Computed values

SnPtS<sub>2</sub>Se<sub>2</sub> [Imm2, #44] by DD-PBE0+SOC → calculated lowest direct bandgap 1.295 eV
TiRu<sub>5</sub>Si<sub>4</sub> [P4/mmm, #123] by RPA@r2SCAN → enthalpy of formation -0.62 eV atom⁻¹